We ran LDA on LiMnAs (space group P4/nmm) (+0.5% biaxial strain in the (001) plane) and found that its net magnetization is 0.00 μB per atom.
We ran PBE+U on Cd3FeCoO6 (space group R-3c) and found that its net magnetization is 0.00 μB per atom.
We ran r2SCAN on cesium manganese trifluoride (space group Pm-3m) (lattice parameters set to CsTiF3 values) and found that its net magnetization is 1.00 μB per atom.
We ran PBE on MgMn2Cu13Sn11 (space group C2) and found that its net magnetization is 0.20 μB per atom.
We ran PBE+U on Eu2OsFe3 (space group P63/mmc) and found that its net magnetization is 1.13 μB per atom.
When CoNiO2 (space group R-3m) (+0.75% uniaxial strain parallel to [0001]) is calculated with LDA, the net magnetization is 0.25 μB per atom.
When LaScFe4 (space group F-43m) is calculated with PBEsol, the net magnetization is 1.12 μB per atom.
We ran PBEsol on Li2MnF4 (space group Cmmm) (under biaxial strain of +2% in the (001) plane) and found that its net magnetization is 0.71 μB per atom.